Calculated properties

At the PBEsol level, a (112̄0)-oriented surface of MgIr₂Zn₆ in R3̄m, rhombohedral (10.9 Å film) shows a surface formation energy of 1.3 J/m^2. According to optB88-vdW, ordered AlAs₀.₅Sb₀.₅ in R3̄m, rhombohedral has a N(E) within ~0.2 eV of EF of 0.369 states/eV per atom and a mean Fermi speed of 8.299 10⁵ m/s. At the PBEsol level, a (110)-oriented surface of TaPt₂ in Immm, orthorhombic (11.4 Å film) shows a surface formation energy of 2.2 J/m^2. According to HSE06, the (010) surface of CaTiF6 in C2/m (11.6 Å film) has a calculated lowest direct band-gap energy E_dir of 6.077 eV. At the PBEsol level, a neutral Mg vacancy (Vac_Mg) in MgIn₂VO₆ in R3, rhombohedral (40-atom cell, from the pure elements) (remark: doubtful: the cell isn't fully relaxed) shows a defect formation energy of 4.2 eV. According to PBEsol, Mg₉Zr₃Zn₂Cu₂₂ in P31m, trigonal (middle pair) has a N(E) within ~0.4 eV of EF of 0.408 states/eV per atom and an energy of the pair relative to the two isolated defects of 0.053 eV. At the r²SCAN+rVV10 level, a Pd dopant on a Cu site (Pd_Cu) (next to 5 In and 9 Ni) in Ni₅Cu₃In₄ in P3m1, trigonal (1 in 9) shows an energy of substitution of -0.6 eV. At the vdW-DF-cx level, ScSbO₄ in I4₁md, tetragonal shows a calculated widest gap in the density of states around EF of 1.101 eV and a calculated energy gap between occupied and unoccupied states of 1.101 eV. According to r2SCAN, the (110) surface of YCuP in I41md (6.9 Å film) has a surface formation energy of 1.4 J/m^2. At the HSE06 level, a neutral F interstitial defect (Fᵢ) in SnSi₁₁ in C222, orthorhombic (24-atom cell) shows a calculated widest gap in the density of states around EF of 0.434 eV and a calculated energy gap between occupied and unoccupied states of 0.000 eV. At the PET-OMat-S (machine-learned potential) level, a La dopant on a Ba site (La_Ba) in BaCd₂ in Imma, orthorhombic (1 in 8) shows an energy of substitution of 0.2 eV. According to r2SCAN, the (010) surface of CuMoO4-III in P-1 (9.7 Å film) (remark: not the ground state; doubtful: two programs disagree under PBEsol) has a magnetization M of 0.2 μB per atom. At the PBEsol level, HfNi6Zn in P-6m2 shows a transverse acoustic velocity vT in polycrystalline form of 2.449 km s⁻¹ and a Debye characteristic temperature from elastic data of 360.7 K. According to HSE06, ordered SnPtS₀.₅Se₃.₅ in Cm, monoclinic (remark: doubtful) has a me* of 0.48 m₀. According to PBEsol, a neutral Zn vacancy (V_Zn) in Mg₂ZnO₃ in Ama2, orthorhombic (24-atom cell) (remark: doubtful) has a net spin magnetization integrated over the cell of 0.229 μB and a maximum local spin moment of 0.292 μB. At the rigid-ion Morse (force field) level, a (110)-oriented surface of Sr₂Sn₃O₈ in C2/m, monoclinic (5.6 Å film) shows a surface formation energy of 1.2 J/m^2.